DFT results

| Formula | Case | Theory | Remark | Ionization potential [eV] |
|---|---|---|---|---|
| ordered GeSe₀.₅Te₀.₅ | atomically thin sheet, -2% in-plane uniaxial strain perpendicular to the shortest lattice vector | DFT (LDA) | - | 4.49 |
| PbSe | sheet, -0.5% uniaxial strain in its plane, at right angles to a shortest lattice vector | hybrid DFT (HSE06) | - | 4.64 |
| NaSbSeTe | atomically thin sheet, -2.4% uniaxial strain along the shortest lattice vector | HSEsol | - | 4.59 |
| germanium(II) selenide | atomically thin sheet, biaxially strained in plane by +3% | DFT (PBEsol) | - | 4.75 |
| Bi2Se3 | sheet | revPBE+D3 | - | 5.82 |
| ordered Mo₀.₅W₀.₅S₂ | atomically thin sheet | DFT (PBEsol) | - | 5.83 |
| ordered WS₀.₅Se₁.₅ | atomically thin sheet, +3% in-plane uniaxial strain perpendicular to the shortest lattice vector | HSE06@PBE | doubtful | 5.31 |
| WSeTe | atomically thin sheet | DFT (LDA) | doubtful | 4.95 |
| antimony tritelluride | atomically thin sheet | DFT (PBE) | - | 5.01 |
| ordered In₀.₅Ga₀.₅Se₀.₅Te₀.₅ | atomically thin sheet, biaxially strained in plane by +1.2% | SCAN | doubtful | 5.23 |
| ReVSe₄ | atomically thin sheet, lattice parameters set to VReS₄ values | DFT (PBEsol) | - | 4.98 |
| plumbous oxide | atomically thin sheet | HSE03 | - | 5.03 |
| arsenic(III) telluride | atomically thin sheet | DFT (PBE) | - | 4.79 |
| ordered AlSe₀.₅S₀.₅ | atomically thin sheet | DFT (LDA) | - | 6.20 |
| BiSnSbTe₄ | atomically thin sheet, biaxially strained in plane by +3% | PW91 | - | 5.31 |
| SnMgS₂ | atomically thin sheet, +4% uniaxial strain along the shortest lattice vector | DFT (PBE) | doubtful | 6.17 |